DFT results

surface-bound CH2CHNH2 on aluminum-terminated Ni2Al3(10-11) by r2SCAN+rVV10//rev-vdW-DF2 (remark: the same calculation in rev-vdW-DF2 missed its lab check on binding energies) -> ΔG_ads (harmonic approximation, 200 °C, 10 Pa) -1.08 eV, ΔG_ads (harmonic approximation, 300 °C, 10 Pa) -0.79 eV, ΔG_ads (harmonic approximation, 400 °C, 10 Pa) -0.50 eV
NH3/Rh(100) by r2SCAN+rVV10//rev-vdW-DF2 (remark: the same calculation in rev-vdW-DF2 missed its lab check on binding energies) -> ΔG_ads (harmonic approximation, 200 °C, 10 Pa) -0.20 eV, ΔG_ads (harmonic approximation, 300 °C, 10 Pa) 0.01 eV, ΔG_ads (harmonic approximation, 400 °C, 10 Pa) 0.22 eV
surface-bound CH2CHNH2 on aluminum-terminated NiAl(100) by RPBE//rev-vdW-DF2 (remark: the same calculation in rev-vdW-DF2 missed its lab check on binding energies) -> ΔG_ads (harmonic approximation, 200 °C, 10 Pa) -0.33 eV, ΔG_ads (harmonic approximation, 300 °C, 10 Pa) -0.04 eV, ΔG_ads (harmonic approximation, 400 °C, 10 Pa) 0.25 eV
Hdmap adsorbed on Al/Cu-terminated η2-CuAl(001) (axes b < c < a), Hdmap: 1-dimethylamino-2-propanol by rev-vdW-DF2 (remark: this method missed its lab check on binding energies) -> ΔG_ads (harmonic approximation, 200 °C, 10 Pa) -0.05 eV, ΔG_ads (harmonic approximation, 300 °C, 10 Pa) 0.24 eV, ΔG_ads (harmonic approximation, 400 °C, 10 Pa) 0.53 eV